First-principles data

TiCu3Al2 [P63/mmc], (10-10) surface plane, 7.1 Å film by PBEsol => electronic density of states near the Fermi level (within about 0.2 eV) 0.686 states/eV per atom
Ta4MnSi [P4/mcc], (101) surface, 7.8 Å film by r2SCAN => electronic density of states near the Fermi level (within about 0.2 eV) 0.835 states/eV per atom
NbRh [P4/mmm], (101) surface, 4.6 Å film by r2SCAN (remark: doubtful: the cells may differ in a second way, such as a distortion that only some of them made, so their differences needn't come from the stated change) => electronic density of states near the Fermi level (within about 0.2 eV) 1.188 states/eV per atom
Cu2MoBr6 [R-3], sheet, 2 layers by r2SCAN+D3(BJ) => electronic density of states near the Fermi level (within about 0.2 eV) 0.623 states/eV per atom, spin polarisation of the electronic states near the Fermi level 98.49 %, maximum atom-resolved spin moment 2.012 μ_B
CaY2Te3 [Immm], (010) surface, 6.1 Å film by mBEEF => electronic density of states near the Fermi level (within about 0.2 eV) 0.745 states/eV per atom
Mg2RhAu [P4/mmm], (110) surface, 9.1 Å film by r2SCAN+D3(BJ)-ATM => electronic density of states near the Fermi level (within about 0.2 eV) 0.377 states/eV per atom
TiCoAl4 [Amm2] by vdW-DF3-opt2 => electronic density of states near the Fermi level (within about 0.2 eV) 0.580 states/eV per atom
Mn3Pt [Pm-3m], (111) surface, 6.2 Å film by r2SCAN => electronic density of states near the Fermi level (within about 0.2 eV) 1.009 states/eV per atom, spin polarisation of the electronic states near the Fermi level -26.10 %, maximum atom-resolved spin moment 3.659 μ_B
HfNb2WN4 [P-6m2] by PBEsol => electronic density of states near the Fermi level (within about 0.2 eV) 0.366 states/eV per atom, modulus of rigidity (Hill average) 181.6 GPa, E_VRH 461.2 GPa, stiffness matrix element C11 606.0 GPa, stiffness matrix element C12 206.8 GPa, stiffness matrix element C13 191.2 GPa
Y4ScS4 [I4/m] by r2SCAN+SOC => electronic density of states near the Fermi level (within about 0.2 eV) 0.617 states/eV per atom
FeCo5, thin film exposing the (010) face, about 10 Å thick, with Pt for the outermost Co by HSE06 => electronic density of states near the Fermi level (within about 0.2 eV) 0.325 states/eV per atom, spin polarisation of the electronic states near the Fermi level -24.42 %, maximum atom-resolved spin moment 3.378 μ_B
LaFe2Si, thin film exposing the (11-20) face, about 8 Å thick (on the ordered crystal's own axes), with Mn for the outermost Fe by HSE06 => electronic density of states near the Fermi level (within about 0.2 eV) 0.394 states/eV per atom, spin polarisation of the electronic states near the Fermi level -15.90 %, maximum atom-resolved spin moment 3.715 μ_B